Calculated properties

Zn interstitial at the a-SiO2/a-InGaZnO4 interface, structural model 2, host a-SiO2, depth from interface 1: 0.7 Å, bonded neighbors: 4 O at q = +2, 4 O at q = 0 by HISS (remark: one site in one model; shallow levels aren't counted; includes a wider rearrangement of the stack) => equilibrium charge state for E_F = E_VBM of a-InGaZnO4 2 e, thermodynamically stable charge state for E_F at the a-InGaZnO4 CBM 0.00 e